Calculated properties

ordered Fe₂Al₀.₅Ga₀.₅O₄ (space group F-43m, #216) by PBEsol => density 5.206 g/cm³, mean distance to the closest neighbouring atom 1.891 angstrom, unit-cell edge length a 8.299 angstrom, mean interatomic distance between aluminum and its 4 nearest neighbouring atoms 1.790 angstrom, mean interatomic distance between gallium and its 4 nearest neighbouring atoms 1.861 angstrom
ordered Mg₀.₅Cd₀.₅GeO₃ (space group R3, #146) by PBEsol => density 5.951 g/cm³, mean distance to the closest neighbouring atom 1.932 angstrom, unit-cell edge length a 5.059 angstrom, c lattice constant 14.28 angstrom, mean interatomic distance between germanium and its 6 nearest neighbouring atoms 1.920 angstrom
ordered FeTe₀.₂₅S₁.₇₅ (space group R3, #146) by PBE => density 5.605 g/cm³, mean distance to the closest neighbouring atom 2.268 angstrom, unit-cell edge length a 7.902 angstrom, c lattice constant 9.458 angstrom, mean interatomic distance between tellurium and its 4 nearest neighbouring atoms 2.410 angstrom, mean interatomic distance between sulfur and its 4 nearest neighbouring atoms 2.294 angstrom
MnFe₃ intermetallic (space group Pm-3m, #221) by PBEsol (remark: doubtful) => density 9.261 g/cm³, mean distance to the closest neighbouring atom 2.416 angstrom, unit-cell edge length a 3.417 angstrom, mean interatomic distance between iron and its 12 nearest neighbouring atoms 2.416 angstrom, mean interatomic distance between manganese and its 12 nearest neighbouring atoms 2.416 angstrom